At the r2SCAN+rVV10 level, a 4-atom Bi cluster on bare AlN(10-10) (lowest flat-lying form) shows a shortest Bi-Bi distance within the cluster of 3.05 Å, a shortest distance to a surface N atom of 2.28 Å, a net Bader charge on the cluster of -0.34 e, a net Hirshfeld spin moment on the cluster of 0.0 μB and an adhesion energy against the free cluster frozen in this shape (positive if bound) of 6.64 eV.
According to DFT (PBEsol), chromium at the silicon position (CrSi) in 3C-carborundum (charge q = 0, 2S = 2) (remark: from a small supercell, whose images affect the defect strongly) has an on-site force constant of Cr (in any direction) of 20.5 eV/Å².
According to HSE06 hybrid DFT, near-interfacial O_i defect in an a-SiO₂/a-InGaZnO₄ stack (0.4 Å into the amorphous InGaZnO4 from interface 2, bonded to 1 O + 1 Si at charge +1, bonded to 1 Si + 1 Zn at charge -2) (remark: one site in one model; the defect moves or rebonds away from this site; this method missed its lab check) has an effective correlation energy U (charge 0) of 1.35 eV.
According to r2SCAN+rVV10, NH3 adsorbed on Si(100)-(2×1), with one Br on each dimer atom (coverage 0.85 per nm², intact) has a deformation energy of the surface of 0.00 eV, a deformation energy of the adsorbate of 0.00 eV, an interaction energy of the deformed adsorbate and surface of -0.20 eV, a nonlocal dispersion term of the adsorption energy of -0.08 eV, a zero-point energy change on adsorption of 0.03 eV and a highest harmonic wavenumber of the adsorbate of 3584 cm-1.
At the HSE06 on r2SCAN+rVV10 geometries level, an isolated slab with 8 metal-atom layers built from bulk ferroelectric Pca21 HfO₂ in the (011) orientation (spontaneous polarization along c, positive termination gains 1 Cl⁻ and negative termination gains 1 H⁺, both per 37 Å²) (remark: not checked against measurements; sensitive to the arrangement of H) shows a vacuum level at the polarization's positive face minus that at its negative face of 2.89 eV.
At the rev-vdW-DF2//r2SCAN+rVV10 level, the reaction Ru(tmm)(CO)3 → Ru(tmm)(CO)2* + CO* (Ru(tmm)(CO)3 = tricarbonyl(trimethylenemethane)ruthenium) at a full inhibitor layer of acetylacetone (enol) (bound by Hacac → C5H7O2* + ½ H2; 3.3 per nm²) on bare Mo(110) (1.54 nm² cell) (remark: not checked against measurements; a higher saddle may lie on the way; an unconfirmed saddle) shows a transition-state energy (relative to the separated reactants) of 2.57 eV, an activation barrier (from the adsorbed state) of 3.02 eV and a shift of the transition-state energy by the inhibitor (inhibited less uninhibited surface, each at its best site) of 7.32 eV.
At the r2SCAN+rVV10 level, wurtzite ZnO with 50% Mg on the cation sublattice, the Mg atoms occupying only every other basal plane (Zn₂₄Mg₂₄O₄₈ supercell, zero stress, monodomain) (remark: not checked against measurements) shows an elastic constant C11 of 209 GPa, an elastic constant C12 of 120 GPa, an elastic constant C13 of 106 GPa, an elastic constant C33 of 179 GPa and an elastic constant C44 of 46 GPa.
According to r2SCAN+rVV10, an isolated slab of 8 cation layers cleaved from bulk α-Al₂O₃ (corundum, R3̄c) along the (101̄0) plane (4.8 x 4.8 x 13.0 Å reference cell for hkl, uncovered surfaces) (remark: not checked against measurements) has a mean bond length in cation layer 1 (counted from the surface, mean of both faces) of 1.806 Å, a mean bond length in cation layer 2 (counted from the surface, mean of both faces) of 1.872 Å, a mean bond length in cation layer 3 (counted from the surface, mean of both faces) of 1.890 Å and a mean bond length in cation layer 4 (counted from the surface, mean of both faces) of 1.899 Å.
At the ωB97M-V//ωB97X-D3(BJ) level, the gas-phase dissociation Si(nPr)F3⁺ → SiF3 + nPr⁺ (rearranged) (remark: not checked against measurements) shows a dissociation energy at 0 K of 0.77 eV.
According to r2SCAN meta-GGA, Pbca-phase HfO₂:Sn (Sn on 6.25% of cation sites) containing uncompensated vacancies on 3.12% of O sites (unstressed, disorder represented by a single Hf₃₀Sn₂O₆₂ quasirandom cell) (remark: not checked against measurements) has a shortest edge of the pseudocubic cell of 4.989 Å, a middle edge of the pseudocubic cell of 5.088 Å and a longest edge of the pseudocubic cell of 5.236 Å.
At the r2SCAN ΔSCF level, an In atom (with a share of the trapped electrons; neighbours O at 2.09, 2.13, 2.18 and 2.41 Å; nearest metal In at 2.86 Å; 1.47 Å from the defect) at an O vacancy (charge 0; the missing O was bonded to 3 In and 1 Ga; nearest metals In at 1.5 Å, In at 1.9 Å, Ga at 2.4 Å, In at 2.8 Å and Zn at 3.2 Å) in a-In–Ga–Zn–O with cation ratio In:Ga:Zn = 2:1:1 (remark: not checked against measurements; a learned potential made the glass; includes a lasting rearrangement of the glass) shows a core-level In 3d binding-energy shift (relative to its element's mean in the defect-free film) of -0.20 eV.
According to r2SCAN on r2SCAN+rVV10 geometries, a surface Ti atom (bonded to 8 Si, and to C of the adsorbate; level with the adsorbate-free surface's top heavy atom) beside reacted SiHMe3 (split into C3H9Si (on Si and Ti) and H (on Si and Ti)) on clean C54-TiSi₂(001) (areal coverage of 0.64 per square nanometer) (remark: the thin slab distorts; the surface is metastable, as it has a lower form; other products may be lower) has a Bader charge of Ti (ground state) of 1.27 e and a Bader charge of Ti (with the core hole, counting its charge) of 0.87 e.
According to DFT (PBEsol), diffusion of the Rh self-interstitial along the coincidence interface of RhAl(110) with O-terminated α-quartz SiO2(0001) (matched at 10:6 surface cells, rotated by 0°, SiO2 strained by 0.9% and -1.1%) (remark: the same calculation in r2SCAN missed its lab check; an idealized interface; metastable, as the host can rebuild around the defect; not relaxed in its magnetic state) has a segregation energy from the same defect in bulk RhAl (negative if bound) of -6.28 eV.
According to ωB97M-V//ωB97X-D3(BJ), the process e⁻ + AlCl₂(NC₄H₈) → AlCl₂⁻ + NC₄H₈ (DEA, gas phase) (ligand: pyrrolidino) (remark: not checked against measurements) has a thermochemical threshold energy at 0 K of 1.58 eV.
According to r2SCAN+rVV10, a surface O atom (bonded to 2 Si; 1.1 Å below the surface's top heavy atom; one of 5 alike) of α-quartz SiO2(10-10) with 7.6 vicinal silanols per nm² has a bond length O-Si of 1.61 Å.
According to r2SCAN-D4//ωB97X-D3(BJ), the RuI₂⁺ + I + 2e⁻ channel in electron ionization of gaseous RuI₃ (remark: not checked against measurements; includes a large, rough spin-orbit shift; a ground state's spin is unsure) has a thermochemical threshold energy at 0 K of 10.46 eV.
At the HISS level, an O vacancy in amorphous InGaZnO4 of low density (5.53 g/cm³) (remark: a learned potential made the glass; not checked against measurements; in r2SCAN it would probably ionise first at most sites; a larger cell would probably lower r2SCAN's barrier at most sites) shows a standard deviation over sites of the lowest single-hop barrier (charge 0, the vacancy moves) of 0.98 eV.
At the r2SCAN+rVV10 level, polar orthorhombic (Pca21) ZrO2 with Ca on 3.12% of the cation sites and compensating vacancies on 1.56% of the O sites ((001) film at -3% biaxial strain, one quasi-random Zr31CaO63 cell, uniform polarization reversal through the tetragonal structure) shows a volume per cation site (at the transition state) of 32.68 Å³ and a calculated band gap (at the transition state) of 4.18 eV.
According to HSE06 hybrid DFT, wurtzite AlN with Gd on 41.7% of the cation sites (stress-free, one quasi-random Al28Gd20N48 cell) (remark: the same calculation in r2SCAN+rVV10 missed its lab check) has an optical permittivity perpendicular to c of 5.30 and an optical permittivity along c of 5.37.
At the RPBE//rev-vdW-DF2 level, the bond scission of adsorbed CH₂C(CH₂)NH₂ that gives CH₂C(CH₂)NH* and H* on copper (111) (remark: not checked against measurements) shows a reaction energy (each species adsorbed separately) of 0.74 eV.
At the rev-vdW-DF2 level, the reaction Ru(C2H5)Cl3* → Ru(C2H4)Cl3* + H* on Ru(0001) (remark: this method missed its lab check) shows an activation barrier from the adsorbed reactant of 0.59 eV.
According to HSE06 hybrid DFT, polar orthorhombic (Pca21) HfO2 with Y on 12.5% of the cation sites and F on 6.25% of the anion sites (stress-free, one quasi-random Hf28Y4O60F4 cell, single domain, axis 1 the long one and 3 along the polarization as counted from fluorite) (remark: not checked against measurements) has a piezoelectric constant e33 of -1.00 C/m², a piezoelectric constant e31 of -1.34 C/m², a piezoelectric constant e32 of -1.13 C/m², a piezoelectric constant e15 of -0.21 C/m² and a piezoelectric constant e24 of 0.51 C/m².
According to B2GP-PLYP-D3(BJ)//ωB97X-D3(BJ), the gas-phase dissociative ionization e⁻ + SiF(NMe2) → Si(NMe2)⁺ + F + 2 e⁻ (remark: not checked against measurements) has a thermochemical threshold energy at 0 K of 12.62 eV.
At the rev-vdW-DF2 level, CHNH adsorbed on Si-terminated hexagonal MoSi2(10-11) (remark: this method missed its lab check) shows a formation energy (against CH4(g), NH3(g) and H2(g)) of 0.65 eV.
At the rev-vdW-DF2 level, CH4 adsorbed on Ru/Si-terminated CsCl-type RuSi(110) shows a C-H bond length within the adsorbate of 1.10 Å.
At the ωB97M-V//ωB97X-D3(BJ) level, the gas-phase electron-impact dissociative ionization Ta(SH)₂ + e⁻ → SH⁺ + Ta(SH) + 2e⁻ (remark: not checked against measurements; a ground state's spin is unsure) shows a thermochemical threshold energy at 0 K of 14.38 eV.
At the DFT (PBEsol) level, randomly placed Cl atoms on N sites in TaN (space group Fm-3m) (5.8 per 100 lattice sites, or 12% of the N sites) (remark: the perfect host distorts too; the lattice partly rebuilt itself on relaxing; a cell changed shape, which a film might not allow) shows a density of states at the Fermi level of 0.31 states/(eV atom).
According to r2SCAN meta-GGA, (O₂)_i in amorphous In–Ga–Zn–O (In:Ga:Zn = 5:1:3) (at a site beside a void where it rests at charge 0 as a triplet O2 molecule, with O bonded to Zn at 2.47 Å, In at 2.64 Å, and O bonded to Zn at 2.40 Å) (remark: a learned potential made the glass; not checked against measurements, and a related check on crystals missed; one site in one model; includes a lasting rearrangement of the glass) has a transition level below conduction band (0/-1) of 0.78 eV.
At the rev-vdW-DF2 level, Cu-for-Pt substitution in a freestanding 1T-phase PtSe₂ monolayer (remark: not checked against measurements) shows a formation energy when neutral (from fcc Cu and fcc Pt) of 1.77 eV.
At the transition-state theory on CCSD(T)//PBE0-D3(BJ) with Lindemann falloff level, the gas-phase reaction Al(N(CH3)2)2(Me-amd) → Al(CH3NC(CH2)NCH3)(N(CH3)2) + HN(CH3)2 (Me-amd: N,N'-dimethylacetamidinate) (remark: the same calculation in ωB97M-V missed its lab check on main-group rates; the saddle lies below the separated products) shows a log10 of the rate constant in s⁻¹ (300 °C, in 100 Pa of N2) of -4.5.
At the harmonic transition-state theory on RPBE//rev-vdW-DF2 level, the CoSi(100) surface reaction SiH₂N(C(CH₃)(NCH(CH₃)₂))(CH(CH₃)₂) → iPr-amd + SiH₂ (Co/Si termination, all species adsorbed) (iPr-amd: N,N'-diisopropylacetamidinate) shows a log10 of the forward rate constant in s⁻¹ (200 °C) of 10.4, a log10 of the forward rate constant in s⁻¹ (300 °C) of 10.7, a log10 of the forward rate constant in s⁻¹ (400 °C) of 10.9 and a log10 of the backward rate constant in s⁻¹ (300 °C, per site at unit coverages) of 5.7.
At the r2SCAN meta-GGA level, tetragonal (P42/nmc) ZrO₂ co-doped with 12.5 at.% In and 12.5 at.% Nb (cation basis) (unstressed, disorder represented by a single Zr₂₄In₄Nb₄O₆₄ quasirandom cell) (remark: not checked against measurements) shows a mean optical permittivity of 5.09.